First-principles data

[ωB97M-V/SMD//B3LYP-D4] fourth transition state in the aqueous cleavage of the Nb-O bond of NbO(OH)2-ONbO(OH)2 (a cluster model of Nb2O5) by HF2⁻, 3 further explicit waters, etchant at 1 mol/L, a path on which the metal first binds the new group; at this point: Nb-O breaks: partial charge on the central Nb from IAO population analysis = 1.90 e, intrinsic atomic orbital (IAO) charge of the departing oxygen = -0.83 e